First-principles data

Task: estimate the r2SCAN result for Al1 B2 Be2 [P-3m1, No. 164].
Answer: density 2.36 g cm⁻³, energy relative to competing phases 427 meV atom⁻¹, atomization energy per atom 4.37 eV atom⁻¹ and density of states at the Fermi energy 0.28 per eV per atom

Task: estimate the r2SCAN+rVV10 result for As1 Na1 S2 [P2_1/c, No. 14].
Answer: pressure coefficient of the mean refractive index 83.90 10⁻³ per GPa, max. stress optical coefficient (SOC) 106.25 per TPa, maximum M2 (longitudinal acoustic mode) 256.3 10⁻¹⁵ s³/kg and largest Brillouin scattering figure of merit n⁷p²/ρv 7564.4 10⁻⁹ m² s/kg

Q: What does BEEF-vdW give for K3 O2 Tl1 [Iba2, No. 45]?
A: The formation energy is -0.92 eV atom⁻¹.

Q: What does r2SCAN give for LiRhO2 [Fd-3m]?
A: The formation energy is -1.42 eV atom⁻¹.

Task: estimate the r2SCAN result for O21 P6 Si1 Th2 [P2_1/m, No. 11].
Answer: density 3.89 g cm⁻³, energy relative to competing phases 26 meV atom⁻¹ and atomization energy per atom 6.02 eV atom⁻¹

Task: estimate the r2SCAN+rVV10 result for Al1 F6 Li2 Na1 [R-3, No. 148].
Answer: formation energy -3.46 eV atom⁻¹

Q: What does r2SCAN+rVV10 give for KWO2N [Pbcm]?
A: The average volume per atom is 16.8 Å^3/atom.

Q: What does r2SCAN+rVV10 give for Ag1 S2 Sc1 [P-42_1m, No. 113]?
A: The formation energy is -1.40 eV atom⁻¹.